Si, Sn_{Si}–C_{i} center, charge +1, spin 1/2, about Cs symmetry, nucleus: Si with 4 Si at 2.33 to 2.36 Å, 3.39 Å from the atom with the most spin, mean of 2 alike by PBEsol on HSE06 geometries (remark: sensitive to the k-mesh; the isotropic part lacks core polarization) → ²⁹Si Fermi contact term -11.1 MHz, axial component b of the ²⁹Si hyperfine tensor (A∥ = a + 2b) -3.63 MHz